First-principles data

Crystal & Space group & System & Functional & Energy of substitution [eV] \\
\hline
AgZr$_{2}$Se$_{4}$ & I4$_{1}$/amd & Li$_{Ag}$ center, substitution level 1/4 & r²SCAN & -2.07 \\